Simulation summary

Within r2SCAN meta-GGA, Y3Ag2AuMg3 in Amm2, No. 38 is found to have a mean bond length at the Au site for 6-fold coordination of 2.863 Å. Ni6CuIn3Au2 in Pmm2 was studied in DFT (PBEsol), where its mean bond length at the Au site for 6-fold coordination equals 2.521 Å.